C₂H₄* dissociation to CH₂CH* + H* at the (111) surface of molybdenum by harmonic transition-state theory on rev-vdW-DF2 (remark: this method missed its lab check on barriers) => log10(kf/s⁻¹) at 200 °C 6.7, log10(kf/s⁻¹) at 300 °C 7.8, log10(kf/s⁻¹) at 400 °C 8.5, log₁₀(k_−1/s⁻¹), reverse step, per site with θ = 1 for each reacting adsorbate, T = 300 °C 6.1, log10 of the reactive uptake coefficient per gas-surface collision at T = 300 °C 0.0